Simulation summary

1. Ba2SrFeO6 [I4/m], (100) surface, 11.8 Å film: DFT-HSE06 largest spin moment on one atom 2.743 μB
2. monoclinic Ni3Te2Se4 [C2/m, monoclinic], (010) facet, 3.7-Å-thick slab: SevenNet-l3i5 (machine-learned potential) surface energy 0.4 J/m²
3. MnPd2Sn [Fm-3m]: DFT-HSE06 density of states within about 0.2 eV of the Fermi level 0.303 states/eV per atom, spin polarisation near the Fermi level -6.85 %, largest spin moment on one atom 4.490 μB [expt.: ordered moment = 4.2 μB (for Mn)]
4. Ga3Bi [P4mm], Sb substituting for Bi, 1 in 8: DFT-r2SCAN lattice constant a 3.997 Å, lattice constant c 5.635 Å, mean distance from the doped site to its 8 nearest neighbours 3.005 Å, change in volume per atom -0.369 %
5. trigonal In3Al3N2As4 [P3m1, trigonal], S substituting for As (SAs) (site 3 of 4), 1 in every 12 substituted: DFT-PBEsol substitution energy -0.9 eV
6. tetragonal HfIn2 [I41/amd, tetragonal], (001) facet, 20.1-Å-thick slab: DFT-HSE06 (remark: doubtful: it includes the strain energy of another functional's geometry) surface energy 1.2 J/m²
7. HgSe [Pnma], sheet, 2 layers: rev-vdW-DF2 ionization potential 5.2 eV [expt.: HgSe (F-43m): ionisation energy = 5.8 eV (photoelectric threshold)]
8. Sc3RhNi2Sn3, (10-10) film, about 13 Å thick (on the ordered crystal's own axes), with Y for the outermost Sc: DFT-HSE06 computed band gap 0.0 eV
9. hexagonal HfNi6Ge6 [P6/mmm, hexagonal], (10-11) facet, 11.4-Å-thick slab: DFT-HSE06 computed band gap 0.0 eV
10. orthorhombic RuCoAl [Cmcm, orthorhombic]: PET-OMat-S (machine-learned potential) shear modulus (Hill average) 60.38 GPa, Young's modulus (Hill average) 163.1 GPa, Poisson's ratio (Hill average) 0.351, longitudinal speed of sound in a polycrystal 5.748 km/s, transverse speed of sound in a polycrystal 2.756 km/s, elastic Debye temperature 392.2 K
11. trigonal KRhTe2 [P-3m1, trigonal], Ir substituting for Rh (IrRh), 1 in every 9 substituted: r2SCAN+rVV10 computed widest gap near the Fermi level 0.723 eV, computed gap between filled and empty levels 0.723 eV
12. IrPTe [Pmn21]: DFT-r2SCAN lattice constant a 3.853 Å, lattice constant b 4.947 Å, lattice constant c 6.070 Å, density 10.07 g/cm³, mean distance to the nearest neighbour 2.443 Å, shortest distance between two atoms 2.388 Å